DFT results

compound & space group & method & result \\
\hline
Au2 Bi1 Sb1 Sr2 & P-6m2 & r2SCAN+rVV10 & per-atom electron population of the occupied Au(5d) states 9.8; barycentre of the filled part of the Au 5d band referenced to the Fermi energy -5.18 eV; per-atom electron population of the occupied Bi(6s) states 1.8; barycentre of the filled part of the Bi 6s band referenced to the Fermi energy -11.67 eV; per-atom electron population of the occupied Bi(6p) states 4.4; barycentre of the filled part of the Bi 6p band referenced to the Fermi energy -2.96 eV \\
F6 In1 Pu1 & Fm-3m & r2SCAN+U & per-atom electron population of the occupied Pu(5f) states 5.2; centre of gravity of the occupied Pu 5f states with respect to the top of the valence band -0.41 eV; per-atom electron population of the occupied F(2p) states 5.5; centre of gravity of the occupied F 2p states with respect to the top of the valence band -5.19 eV \\
Cs2 O12 Th1 W3 & R-3m & r²SCAN & per-atom electron population of the occupied Cs(5p) states 6.0; centre of gravity of the occupied Cs 5p states with respect to the top of the valence band -6.81 eV; per-atom electron population of the occupied Th(6d) states 1.4; centre of gravity of the occupied Th 6d states with respect to the top of the valence band -2.86 eV; per-atom electron population of the occupied Th(5f) states 0.7; centre of gravity of the occupied Th 5f states with respect to the top of the valence band -1.73 eV \\
La1 Mn4 S8 & R-3m & r²SCAN & per-atom electron population of the occupied La(5d) states 1.6; per-atom electron population of the occupied La(4f) states 0.2; barycentre of the filled part of the La 4f band referenced to the Fermi energy -2.25 eV; per-atom electron population of the occupied Mn(3d) states 5.2; barycentre of the filled part of the Mn 3d band referenced to the Fermi energy -3.72 eV; per-atom electron population of the occupied S(3p) states 4.7 \\
RbEuMnO3 & Cmcm & r2SCAN+U & per-atom electron population of the occupied Mn(3d) states 5.2; centre of gravity of the occupied Mn 3d states with respect to the top of the valence band -3.27 eV; per-atom electron population of the occupied O(2p) states 5.0; centre of gravity of the occupied O 2p states with respect to the top of the valence band -3.12 eV \\
SrCu4TiO(PO4)4 & P4212 & r2SCAN+U & per-atom electron population of the occupied O(2p) states 5.1; centre of gravity of the occupied O 2p states with respect to the top of the valence band -3.00 eV \\
Ca3Zn4Ga4 & Immm & r²SCAN & per-atom electron population of the occupied Zn(3d) states 10; barycentre of the filled part of the Zn 3d band referenced to the Fermi energy -7.42 eV; per-atom electron population of the occupied Ga(4s) states 1.5; barycentre of the filled part of the Ga 4s band referenced to the Fermi energy -6.34 eV; per-atom electron population of the occupied Ga(4p) states 3.3; barycentre of the filled part of the Ga 4p band referenced to the Fermi energy -2.19 eV \\
Al1 Ni1 O4 Zn1 & C2/c & r2SCAN+U & per-atom electron population of the occupied O(2p) states 5.2; centre of gravity of the occupied O 2p states with respect to the top of the valence band -3.76 eV \\
Li3 Pu1 Sc2 Se6 & C2/m & r²SCAN & per-atom electron population of the occupied Sc(3d) states 1.6; per-atom electron population of the occupied Pu(6d) states 2.2; per-atom electron population of the occupied Pu(5f) states 5.3; centre of gravity of the occupied Pu 5f states with respect to the top of the valence band -0.55 eV; per-atom electron population of the occupied Se(4p) states 4.8; centre of gravity of the occupied Se 4p states with respect to the top of the valence band -2.63 eV \\
Cs1 Pa1 Pb1 S4 & Imma & r2SCAN+rVV10 & per-atom electron population of the occupied Cs(5p) states 6.0; centre of gravity of the occupied Cs 5p states with respect to the top of the valence band -7.68 eV; per-atom electron population of the occupied Pb(6s) states 1.9; centre of gravity of the occupied Pb 6s states with respect to the top of the valence band -6.69 eV; per-atom electron population of the occupied Pb(6p) states 1.4; per-atom electron population of the occupied Pa(6d) states 2.7 \\
Co1 Cu1 Hf1 In1 & F-43m & r²SCAN & per-atom electron population of the occupied Hf(5d) states 3.3; barycentre of the filled part of the Hf 5d band referenced to the Fermi energy -2.66 eV; per-atom electron population of the occupied Co(3d) states 7.8; barycentre of the filled part of the Co 3d band referenced to the Fermi energy -2.40 eV; per-atom electron population of the occupied Cu(3d) states 9.7; barycentre of the filled part of the Cu 3d band referenced to the Fermi energy -3.79 eV \\
Pt3 Ti1 Zn2 & P4/mmm & r²SCAN & per-atom electron population of the occupied Ti(3d) states 2.8; barycentre of the filled part of the Ti 3d band referenced to the Fermi energy -2.48 eV; per-atom electron population of the occupied Pt(5d) states 9.2; barycentre of the filled part of the Pt 5d band referenced to the Fermi energy -3.84 eV; per-atom electron population of the occupied Zn(3d) states 10; barycentre of the filled part of the Zn 3d band referenced to the Fermi energy -7.59 eV \\
Ni1 Pd1 Sb2 Sr1 & P4/nmm & r²SCAN & per-atom electron population of the occupied Ni(3d) states 9.0; barycentre of the filled part of the Ni 3d band referenced to the Fermi energy -1.64 eV; per-atom electron population of the occupied Pd(4d) states 9.4; barycentre of the filled part of the Pd 4d band referenced to the Fermi energy -3.42 eV; per-atom electron population of the occupied Sb(5s) states 1.7; barycentre of the filled part of the Sb 5s band referenced to the Fermi energy -9.78 eV \\
Au1 Cu2 La2 & C2/m & r²SCAN & per-atom electron population of the occupied Au(5d) states 9.5; barycentre of the filled part of the Au 5d band referenced to the Fermi energy -5.33 eV \\
ordered SrIn0.5Al0.5 & P4/mmm & r²SCAN & per-atom electron population of the occupied In(5s) states 1.6; barycentre of the filled part of the In 5s band referenced to the Fermi energy -5.18 eV; per-atom electron population of the occupied In(5p) states 2.7; barycentre of the filled part of the In 5p band referenced to the Fermi energy -1.21 eV; per-atom electron population of the occupied Al(3p) states 2.6; barycentre of the filled part of the Al 3p band referenced to the Fermi energy -1.15 eV \\
K3 O4 Tl2 & C2/c & r²SCAN & per-atom electron population of the occupied O(2p) states 5.0; barycentre of the filled part of the O 2p band referenced to the Fermi energy -3.23 eV \\
C22H42Cl4N4Pd & C2/m & r2SCAN+rVV10 & per-atom electron population of the occupied C(2p) states 2.9; centre of gravity of the occupied C 2p states with respect to the top of the valence band -5.25 eV; per-atom electron population of the occupied Cl(3p) states 5.5; centre of gravity of the occupied Cl 3p states with respect to the top of the valence band -1.85 eV \\
Cu1 In6 Rh5 & P2/m & r²SCAN & per-atom electron population of the occupied In(5p) states 2.1; barycentre of the filled part of the In 5p band referenced to the Fermi energy -4.18 eV \\
Al1 Sc1 Ta1 & P4/nmm & r²SCAN & per-atom electron population of the occupied Sc(3d) states 1.7; barycentre of the filled part of the Sc 3d band referenced to the Fermi energy -1.31 eV; per-atom electron population of the occupied Ta(5d) states 4.1; barycentre of the filled part of the Ta 5d band referenced to the Fermi energy -1.75 eV; per-atom electron population of the occupied Al(3p) states 2.6; barycentre of the filled part of the Al 3p band referenced to the Fermi energy -1.93 eV \\
B3 Ca4 O10 Yb1 & Cm & r²SCAN & per-atom electron population of the occupied Yb(5d) states 1.2; centre of gravity of the occupied Yb 5d states with respect to the top of the valence band -2.82 eV; per-atom electron population of the occupied Yb(4f) states 13; centre of gravity of the occupied Yb 4f states with respect to the top of the valence band -1.34 eV; per-atom electron population of the occupied B(2p) states 1.1; centre of gravity of the occupied B 2p states with respect to the top of the valence band -4.51 eV \\
Ga2 Pd1 Sr2 Zn1 & Ibam & r²SCAN & per-atom electron population of the occupied Pd(4d) states 9.4; barycentre of the filled part of the Pd 4d band referenced to the Fermi energy -3.13 eV; per-atom electron population of the occupied Zn(3d) states 10; barycentre of the filled part of the Zn 3d band referenced to the Fermi energy -7.38 eV; per-atom electron population of the occupied Ga(4s) states 1.5; barycentre of the filled part of the Ga 4s band referenced to the Fermi energy -6.10 eV \\
O6 Po1 Ra2 Sr1 & R-3 & r²SCAN & per-atom electron population of the occupied Po(6p) states 1.3; centre of gravity of the occupied Po 6p states with respect to the top of the valence band -3.92 eV; per-atom electron population of the occupied O(2p) states 5.2; centre of gravity of the occupied O 2p states with respect to the top of the valence band -1.29 eV \\
Ge1 V5 & Cmmm & r²SCAN & per-atom electron population of the occupied V(3d) states 4.0; barycentre of the filled part of the V 3d band referenced to the Fermi energy -1.46 eV; per-atom electron population of the occupied Ge(4s) states 1.4; barycentre of the filled part of the Ge 4s band referenced to the Fermi energy -9.66 eV; per-atom electron population of the occupied Ge(4p) states 3.3; barycentre of the filled part of the Ge 4p band referenced to the Fermi energy -3.77 eV \\
Ag2 Au3 In1 & Pmmn & r²SCAN & per-atom electron population of the occupied Ag(4d) states 9.8; barycentre of the filled part of the Ag 4d band referenced to the Fermi energy -4.99 eV; per-atom electron population of the occupied Au(5d) states 9.7; barycentre of the filled part of the Au 5d band referenced to the Fermi energy -4.51 eV; per-atom electron population of the occupied In(5s) states 1.4; barycentre of the filled part of the In 5s band referenced to the Fermi energy -6.07 eV \\
As1 Bi1 Hf1 Zr1 & P63mc & r²SCAN & per-atom electron population of the occupied Hf(5d) states 3.1; barycentre of the filled part of the Hf 5d band referenced to the Fermi energy -2.83 eV; per-atom electron population of the occupied Zr(4d) states 3.2; barycentre of the filled part of the Zr 4d band referenced to the Fermi energy -2.56 eV; per-atom electron population of the occupied Bi(6s) states 1.6; barycentre of the filled part of the Bi 6s band referenced to the Fermi energy -11.33 eV \\
As1 Cl1 F3 K1 & P-1 & r²SCAN & per-atom electron population of the occupied K(3p) states 6.0; centre of gravity of the occupied K 3p states with respect to the top of the valence band -11.32 eV; per-atom electron population of the occupied As(4s) states 1.6; centre of gravity of the occupied As 4s states with respect to the top of the valence band -7.31 eV; per-atom electron population of the occupied As(4p) states 1.4; centre of gravity of the occupied As 4p states with respect to the top of the valence band -4.63 eV \\
Nb3TeCl7 & P-3m1 & r2SCAN+rVV10 & per-atom electron population of the occupied Nb(4d) states 3.9; centre of gravity of the occupied Nb 4d states with respect to the top of the valence band -2.73 eV; per-atom electron population of the occupied Te(5s) states 1.8; centre of gravity of the occupied Te 5s states with respect to the top of the valence band -10.55 eV; per-atom electron population of the occupied Te(5p) states 4.0; centre of gravity of the occupied Te 5p states with respect to the top of the valence band -2.00 eV \\
As1 K1 Na2 S4 & I-42m & r2SCAN+rVV10 & per-atom electron population of the occupied K(3p) states 6.0; centre of gravity of the occupied K 3p states with respect to the top of the valence band -12.66 eV; per-atom electron population of the occupied As(4s) states 1.4; centre of gravity of the occupied As 4s states with respect to the top of the valence band -12.57 eV; per-atom electron population of the occupied As(4p) states 2.7; per-atom electron population of the occupied S(3p) states 4.9 \\
Al2 Cu4 Pd1 & I4/mmm & r²SCAN & per-atom electron population of the occupied Pd(4d) states 9.4; barycentre of the filled part of the Pd 4d band referenced to the Fermi energy -4.26 eV; per-atom electron population of the occupied Cu(3d) states 9.8; barycentre of the filled part of the Cu 3d band referenced to the Fermi energy -3.33 eV; per-atom electron population of the occupied Al(3p) states 2.4; barycentre of the filled part of the Al 3p band referenced to the Fermi energy -4.38 eV \\
Ca2CuO2Cl & R-3m & r²SCAN & per-atom electron population of the occupied Cu(3d) states 9.6; centre of gravity of the occupied Cu 3d states with respect to the top of the valence band -0.98 eV; per-atom electron population of the occupied O(2p) states 5.3; centre of gravity of the occupied O 2p states with respect to the top of the valence band -2.82 eV; per-atom electron population of the occupied Cl(3p) states 5.8; centre of gravity of the occupied Cl 3p states with respect to the top of the valence band -4.08 eV \\
Au5 Zn3 & Cmmm & r²SCAN & per-atom electron population of the occupied Au(5d) states 9.8; barycentre of the filled part of the Au 5d band referenced to the Fermi energy -4.94 eV; per-atom electron population of the occupied Zn(3d) states 10; barycentre of the filled part of the Zn 3d band referenced to the Fermi energy -7.86 eV \\
B2 O6 Rb1 Sb1 & Cc & r²SCAN & per-atom electron population of the occupied Rb(4p) states 6.0; centre of gravity of the occupied Rb 4p states with respect to the top of the valence band -8.17 eV; per-atom electron population of the occupied Sb(5s) states 0.7; centre of gravity of the occupied Sb 5s states with respect to the top of the valence band -8.83 eV; per-atom electron population of the occupied Sb(5p) states 1.1; centre of gravity of the occupied Sb 5p states with respect to the top of the valence band -5.43 eV \\